Calculated properties

compound  space group  case  method  calculated VBM–CBM gap [eV]
(001)-oriented Ti4NiAl7 surface  #71  18.0 Å film  DFT-r2SCAN  0.00